First-principles data

DFT (PBEsol) predicts that the (11-20) surface of Pb2STe [R3m] (12.8 Å film) has a valence band maximum below the vacuum level of 4.59 eV.
rev-vdW-DF2 predicts that a two-dimensional structure of Hf$_4$SnS$_{10}$ [C2/m] (N = 2 layers) has a valence band maximum below the vacuum level of 6.61 eV.
r²SCAN+D3(BJ) predicts that the Al$_6$PAs$_5$ (100) surface [C2] (6.0 Å thick) has a valence band maximum below the vacuum level of 5.71 eV.
HSE06 hybrid DFT predicts that the HfAuN (11$\bar{2}$0) surface [R$\bar{3}$m] (10.5 Å thick) has a valence band maximum below the vacuum level of 4.27 eV.
HLE17 gives the InAl$_2$Sb$_3$ (010) surface [Cc] (20.0 Å thick) a valence band maximum below the vacuum level of 5.84 eV.
vdW-DF2 gives a (010)-oriented slab of BeZnSe$_2$ (thickness ≈ 8 Å, indexed as {110} in the underlying cubic cell, Te substituted for the outermost Se) a valence band maximum below the vacuum level of 4.74 eV.
r2SCAN meta-GGA predicts that the Pb$_4$SnSSe$_4$ (100) surface [I4/m] (9.5 Å thick) has a valence band maximum below the vacuum level of 4.73 eV.
HSE06 hybrid DFT predicts that a sheet of Ca2MnI6 [R-3] (2 layers) has a valence band maximum below the vacuum level of 7.00 eV.
rev-vdW-DF2 gives a two-dimensional structure of LiSnBr$_3$ [Cmc2$_1$] (N = 2 layers) a valence band maximum below the vacuum level of 6.61 eV.
HSE06 hybrid DFT gives the Cs$_2$MnBr$_6$ (110) surface [Fm$\bar{3}$m] (11.2 Å thick) a valence band maximum below the vacuum level of 7.03 eV.
HSE06 hybrid DFT predicts that the (100) surface of Cd3Zn2Se2Te3 [Imm2] (4.3 Å film) has a valence band maximum below the vacuum level of 5.75 eV.
r²SCAN+rVV10 predicts that the InGa$_4$As$_2$Sb$_3$ (100) surface [I$\bar{4}$m2] (8.5 Å thick) has a valence band maximum below the vacuum level of 4.68 eV.
r2SCAN meta-GGA predicts that the Pb$_5$Se$_4$Te (010) surface [Immm] (9.3 Å thick) has a valence band maximum below the vacuum level of 4.64 eV.
r²SCAN+D3(BJ) predicts that a two-dimensional structure of MgPSe$_3$ [R$\bar{3}$] (N = 3 layers) has a valence band maximum below the vacuum level of 6.26 eV.
DFT (PBEsol) gives the SrSnS$_3$ (11$\bar{2}$0) surface [R$\bar{3}$] (6.8 Å thick) a valence band maximum below the vacuum level of 5.95 eV.
r2SCAN meta-GGA gives the (001) surface of Pb2CdS3 [Cmcm] (11.7 Å film) a valence band maximum below the vacuum level of 4.69 eV.
rVV10 predicts that a two-dimensional structure of SnGeSSe$_3$ [P2$_1$/m] (1 ML) has a valence band maximum below the vacuum level of 5.99 eV.
r2SCAN meta-GGA predicts that the YAgS$_2$ (100) surface [C2] (16.6 Å thick) has a valence band maximum below the vacuum level of 6.23 eV.
mTASK gives a neutral S vacancy (next to 2 Al and 1 Ga) in a sheet of GaAlS$_3$ (calculated in a cell of 20 atoms) (remark: doubtful) a valence band maximum below the vacuum level of 6.27 eV.
HSE06 hybrid DFT predicts that the (010) surface of K2HgTe2 [C2/m] (14.1 Å film) has a valence band maximum below the vacuum level of 5.19 eV.
HSE06 hybrid DFT predicts that the Ba$_2$HfOS$_3$ (010) surface [Immm] (5.0 Å thick) has a valence band maximum below the vacuum level of 5.29 eV.
HSE06 hybrid DFT predicts that a two-dimensional structure of Li$_2$HfCl$_6$ has a valence band maximum below the vacuum level of 9.11 eV.
DFT (PBEsol) predicts that the (001) surface of MgInBr3 [Pnma] (15.1 Å film) has a valence band maximum below the vacuum level of 5.54 eV.
r²SCAN+rVV10 predicts that the CdHgS$_2$ (010) surface [Pmc2$_1$] (21.5 Å thick) has a valence band maximum below the vacuum level of 6.08 eV.